{"formula": "rutile TiO2", "sg": "P42/mnm", "case": "Mo on Ti's site, charge +1, spin 1/2, about Cs symmetry, nucleus: Ti with 6 O at 1.94 to 2.01 Å, 3.6 Å from the atom with the most spin, mean of 2 alike", "xc": "HSE06", "remark": "hardly checked against measurements for such a metal; its structure isn't quite that of the measured centre", "principal ⁴⁷Ti hyperfine value (smallest in size) [MHz]": -3.18, "principal ⁴⁷Ti hyperfine value (middle in size) [MHz]": -3.20, "principal ⁴⁷Ti hyperfine value (largest in size) [MHz]": -4.66, "core-polarization part of the isotropic ⁴⁷Ti hyperfine coupling [MHz]": 0.70}